DFT results

r2SCAN+SOC predicts that an In_i^{×} center in InIr4Se8 (space group I-4m2, #119) (26 atoms/cell) has a density of electronic states g(E) within roughly 0.4 eV on either side of the Fermi level of 0.151 states/eV per atom.
r2SCAN+D3(BJ) predicts that an I_Se center (site 4 of 4) in ZrHfS2Se2 (space group P3m1, #156) (1/16 substitution) has an a-axis lattice constant of 3.711 Å, a length of lattice vector c of 24.31 Å, an average distance from the impurity site to the 3 nearest atoms of 2.960 Å and a volume change per atom of 0.746 %.
SCAN predicts that Sn2MgO3 (space group C2/m, #12) (remark: doubtful: it includes the strain energy of another functional's geometry) has a formation enthalpy of -1.82 eV atom⁻¹.
GGA-PBEsol predicts that MoAl2Cu3 (space group C2) has a crystal density of 7.096 g/cm³, an average distance from each atom to its closest neighbor of 2.589 Å, an a-axis lattice constant of 7.904 Å, a cell parameter along the b axis of 4.602 Å, a length of lattice vector c of 5.179 Å and a β angle of the conventional unit cell of 122.2 °.